## wurtzite zinc oxide in P6_3mc, S-on-O substitution complexed with a S-on-O substitution, charge +1, spin 1/2, about Cs symmetry, nucleus: Zn with 3 O at 1.94 to 1.95 Å and 1 S at 2.28 Å, 2.28 Å from the atom with the most spin, mean of 2 alike
PBEsol on HSE06 geometries results
remark: this charge is never the stable one
⁶⁷Zn quadrupolar coupling constant C_Q: 14.4 MHz
spin density integrated over the atom's Voronoi cell: 0.006 electrons

## HZO in Cmmm, Ba-on-Hf substitution
r2SCAN meta-GGA results
unpaired electron count at charge +2: 0.0
unpaired electron count at charge +1: 1
unpaired electron count at charge 0: 0.0
unpaired electron count at charge -1: 1
unpaired electron count at charge -2: 0.0

## B-Ta2O5 in C2/c, Sn on Ta's site, in the growth that favours it most, with chemical potentials relative to the elements of -3.41 eV for Sn and -8.07 eV for Ta
r²SCAN with HSE06 band edges results
remark: not checked against measurements
formation energy at the VBM for charge state +1: 1.90 eV

## Ru(0001) slab with H adatoms in threefold fcc sites at full monolayer coverage, C atom (bonded to F, and to 3 Ru of the surface) of intact adsorbed CF, 0.99 nm⁻² coverage
r²SCAN ΔSCF on r²SCAN+rVV10 geometries results
remark: not checked against measurements; at best metastable, as a reacted form is lower; a bond of the surface opens
XPS chemical shift of C 1s vs. C bonded to 4 H in CH4(g) (adsorbate-free surface work function added): -0.86 eV
C 1s binding-energy shift excluding final-state relaxation, with the pre-adsorption surface work function added (reference: C bonded to 4 H in gas-phase CH4): 4.29 eV
final-state (FS) term of the C 1s CLS (ref. C bound to 4 H in CH4 gas, adsorbate-free surface WF added): -5.15 eV

## Al3Zr in I4/mmm, interstitial H next to a vacancy of Zr, D023 structure
GGA-PBEsol results
remark: not checked against measurements
E_f − E_f,min for H sites, Al-rich limit bounded by zero native defect formation energy: 0.05 eV
E_f − E_f,min for H sites, Zr-rich limit bounded by zero native defect formation energy: 2.65 eV
defect formation energy relative to the lowest-energy H site, with chemical potentials halfway between their extremes: 1.35 eV

## reaction NiCp(NO)* → Ni(NO)* + (Cp)* on Si-terminated NiSi2(111) precovered with 15.6 Si per nm², 1.15 nm² surface supercell
optB88-vdW//rev-vdW-DF2 results
remark: the same calculation in rev-vdW-DF2 missed its lab check on clean surfaces' barriers; the surface itself rearranges; only an estimate, as no saddle converged
activation barrier relative to the adsorbed reactant: 1.25 eV
saddle-point energy with respect to the gaseous reactant: -0.51 eV

## gaseous TiF2(OH), name: difluoro(hydroxo)titanium
binary-encounter-Bethe (BEB) theory on G0W0 levels//ωB97X-D3(BJ) results
remark: not checked against measurements
Maxwellian electron-impact ionization rate coefficient at T_e = 2 eV: 9.7e-17 m³/s
Maxwellian electron-impact ionization rate coefficient at T_e = 3 eV: 8.9e-16 m³/s
Maxwellian electron-impact ionization rate coefficient at T_e = 5 eV: 6.8e-15 m³/s
Maxwellian electron-impact ionization rate coefficient at T_e = 10 eV: 4.2e-14 m³/s

## PtAl2 in Fm-3m, Ar trapped at a vacancy of Pt, Ar next to 8 Al
PBEsol on rescaled r²SCAN geometries results
remark: not checked against measurements; the lowest interstitial has a host atom off its site, which may take a high barrier to reach; in the undisturbed crystal it would dissolve less, bind to vacancies much more strongly and perhaps move faster
interstitial Ar–vacancy binding energy without zero-point correction (positive = attractive): 1.76 eV
energy released when the vacancy captures an interstitial Ar atom (positive if exothermic, with r²SCAN zero-point correction): 1.76 eV

## bare hexagonal-structure La2O3(0001) slab, band of the La-O stretch of O bonded to La and Mo (mixed with the Mo-O stretch of O bonded to three La and Mo; the higher in wavenumber of 2 such; one mode per cell) at the reacting site after the step MoO2Cl2 → MoO2Cl* + Cl*, 1.2 nm² supercell
r²SCAN+rVV10 results
remark: not checked against measurements; the product may have lower forms
I_IR per cell (E ⊥ surface): 47 km/mol

## [Ce(C2H6O7P2)(H2O)6]⁺(aq), capped square antiprismatic, doublet, ligand bound by 1 alcohol OH and 2 phosphoryl O, protonated at coordinated alcohol O and phosphoryl O ×2; ligand, in any protonation state: 1-hydroxyethane-1,1-diphosphonate
B3LYP-D4/C-PCM with no outer waters results
largest harmonic wavenumber: 3840 cm-1

## GaAs(110) surface with each top-layer Ga capped by one OH and each top-layer As by one H, band of the Ga-O stretch of OH bonded to Ga (3 modes per cell) at the reacting site after the step O-H* + SiMe3(NMe2) → O-SiMe3* + HNMe2, 1.4 nm² supercell
rev-vdW-DF2 results
remark: the product may have lower forms
intensity-weighted mean harmonic frequency: 589 cm-1

## tetragonal (P42/nmc) Hf0.25Zr0.75O2 with Al on 6.25% of the cation sites and compensating vacancies on 1.56% of the O sites, stress-free, one quasi-random Zr23Hf7Al2O63 cell
r²SCAN+rVV10 results
remark: not checked against measurements; the cell is held, and may deform if free
ε_∞ (mean): 4.90

## the product complex of the gas-phase ligand exchange MoF5 + BCl3 → MoClF4 + BCl2F, doublet
PBE0-D3(BJ)//ωB97X-D3(BJ) results
remark: not checked against measurements
enthalpy at 298 K with respect to the infinitely separated reactants: -66.8 kJ/mol

## 4H-SiC(0001) (top Si atoms each bonded to one H) after replacing 1.0 H/nm² with I, removal of one surface atom as SiI(g), surface unit cell of 0.98 nm²
r²SCAN+rVV10 results
remark: not checked against measurements; an upper bound; on the hexagonally stacked one of this polytype's two terraces
removal energy of the most easily removed site found, with surface species providing any ligands: 9.32 eV

## thermal ALD of Rh on the Rh(111) surface from alternating pulses of [RhCl(CO)2]2 and HCOOH, doses: 10 Pa for 2 s then 100 Pa for 10 s, with 5 s purges
a mean-field microkinetic model on RPBE//rev-vdW-DF2 (worse than guessing on published processes) results
remark: this model missed its lab check; the model has no sink for the precursor's carbon, so any that stays limits growth; no growth of Rh; that may be false, as this functional puts deposition too far uphill
net number of Rh atoms deposited per unit area per cycle at 100 °C: 0.00 atoms/nm²

## monoclinic HfO2 in P21/c, P on O's site, threefold O site, charge -1, P relaxed off the site
r²SCAN + T-matrix results
remark: not checked against measurements; the defect's scattering is probably a little low; a charged defect's resonance can depend on the cell's size; the host's anharmonic force constants fit less well than usual
lowest phonon scattering resonance frequency (sharp or broad) from phase-shift analysis: 2.4 THz